Simulation summary

## CdZnCl<sub>4</sub> (space group C2/m)
PBE+D3(BJ) results
lowest zone-center optical phonon frequency (negative if imaginary): 55.89 1/cm
mean clamped-ion dielectric constant: 3.528

## ZrSnS<sub>2</sub>Se<sub>2</sub> (space group Pm)
PBE+D3(BJ) results
lowest zone-center optical phonon frequency (negative if imaginary): 38.12 1/cm

## InGaS<sub>2</sub> (space group P3m1)
MACE-MPA-0+D3(BJ) (machine-learned potential) results
lowest zone-center optical phonon frequency (negative if imaginary): 22.98 1/cm

## ScInGa<sub>2</sub>O<sub>6</sub> (space group P-3m1)
SevenNet-0 (machine-learned potential) results
lowest zone-center optical phonon frequency (negative if imaginary): 91.15 1/cm

## HfZr<sub>2</sub>N<sub>3</sub> (space group P-3m1)
GGA-PBEsol results
lowest zone-center optical phonon frequency (negative if imaginary): 125.6 1/cm

## Cu<sub>2</sub>GaBSe<sub>4</sub> (space group I-4)
PET-MAD-S 1.6+D3(BJ) (machine-learned potential) results
lowest zone-center optical phonon frequency (negative if imaginary): 66.54 1/cm

## Y<sub>2</sub>Sc<sub>2</sub>InN<sub>5</sub> (space group C2/m)
PET-MAD-S 1.6+D3(BJ) (machine-learned potential) results
lowest zone-center optical phonon frequency (negative if imaginary): 102.6 1/cm

## YSc<sub>5</sub>N<sub>6</sub> (space group C2/m)
GGA-PBE results
lowest zone-center optical phonon frequency (negative if imaginary): 172.4 1/cm

## La<sub>4</sub>BiSb (space group I4mm)
GGA-PBE results
lowest zone-center optical phonon frequency (negative if imaginary): 50.55 1/cm

## Mg<sub>2</sub>CdZnO<sub>4</sub> (space group P3m1)
MACE-MPA-0 (machine-learned potential) results
lowest zone-center optical phonon frequency (negative if imaginary): 53.53 1/cm

## MoSeTe (space group P63mc)
LDA results
lowest zone-center optical phonon frequency (negative if imaginary): 27.03 1/cm

## Co<sub>2</sub>Cu<sub>2</sub>Al (space group Imm2)
EAM (force field) results
remark: doubtful: it relaxed to a cell whose proportions differ from the given one's by over 8%
lowest zone-center optical phonon frequency (negative if imaginary): 80.01 1/cm

## Si<sub>3</sub>GeSn<sub>2</sub> (space group P3m1)
SevenNet-l3i5 (machine-learned potential) results
lowest zone-center optical phonon frequency (negative if imaginary): 48.92 1/cm

## Y<sub>2</sub>PtPdBi<sub>2</sub> (space group R3m)
PET-MAD-S 1.6 (machine-learned potential) results
lowest zone-center optical phonon frequency (negative if imaginary): 59.07 1/cm

## DyLaCdZn (space group F-43m)
SevenNet-l3i5 (machine-learned potential) results
lowest zone-center optical phonon frequency (negative if imaginary): 70.72 1/cm

## MoAl<sub>2</sub> (space group Cmmm)
SevenNet-l3i5 (machine-learned potential) results
lowest zone-center optical phonon frequency (negative if imaginary): 107.8 1/cm

## BiSb5Se3Te6 (space group Cm)
PET-OMAD-S+D3(BJ) (machine-learned potential) results
lowest zone-center optical phonon frequency (negative if imaginary): 34.61 1/cm

## InAl<sub>4</sub>P<sub>3</sub>As<sub>2</sub> (space group R3m)
GGA-PBE results
lowest zone-center optical phonon frequency (negative if imaginary): 48.13 1/cm

## BiSbSeTe<sub>2</sub> (space group Cm)
PET-OMat-S (machine-learned potential) results
lowest zone-center optical phonon frequency (negative if imaginary): 31.38 1/cm

## Ti<sub>5</sub>VC<sub>6</sub> (space group C2/m)
PET-OMat-S (machine-learned potential) results
lowest zone-center optical phonon frequency (negative if imaginary): 223.1 1/cm

## In<sub>4</sub>GaAs<sub>2</sub>Sb<sub>3</sub> (space group R3m)
PET-OMat-S (machine-learned potential) results
lowest zone-center optical phonon frequency (negative if imaginary): 25.13 1/cm

## boron nitride (space group P-6m2)
rev-vdW-DF2 results
lowest zone-center optical phonon frequency (negative if imaginary): 48.79 1/cm

## Cs<sub>2</sub>GeCS (space group P-6m2)
MACE-MPA-0 (machine-learned potential) results
lowest zone-center optical phonon frequency (negative if imaginary): -33.59 1/cm

## BaMg2N2 (space group P2/m)
PET-OMAD-S (machine-learned potential) results
lowest zone-center optical phonon frequency (negative if imaginary): 91.28 1/cm

## HfTiGeSi3 (space group C2)
MACE-MPA-0 (machine-learned potential) results
lowest zone-center optical phonon frequency (negative if imaginary): 115.8 1/cm

## RbLi4La (space group P6/mmm)
PET-OMat-S (machine-learned potential) results
lowest zone-center optical phonon frequency (negative if imaginary): 39.88 1/cm

## TaRu<sub>2</sub>Al (space group P4/mmm)
PET-OMAD-S (machine-learned potential) results
lowest zone-center optical phonon frequency (negative if imaginary): 144.0 1/cm

## Cd3SSeTe (space group Cm)
PET-MAD-S 1.6 (machine-learned potential) results
lowest zone-center optical phonon frequency (negative if imaginary): 36.20 1/cm

## Y<sub>2</sub>Sc<sub>3</sub>AlN<sub>6</sub> (space group C2/m)
r²SCAN results
lowest zone-center optical phonon frequency (negative if imaginary): -107.5 1/cm

## TaReSi<sub>4</sub> (space group C2/m)
PET-MAD-S 1.6 (machine-learned potential) results
lowest zone-center optical phonon frequency (negative if imaginary): 128.0 1/cm

## Nb<sub>2</sub>AsP (space group Pmm2)
PET-OMAD-S (machine-learned potential) results
lowest zone-center optical phonon frequency (negative if imaginary): 72.31 1/cm

## ZrPtS<sub>2</sub>Se<sub>2</sub> (space group Pm)
MACE-MPA-0+D3(BJ) (machine-learned potential) results
lowest zone-center optical phonon frequency (negative if imaginary): 80.61 1/cm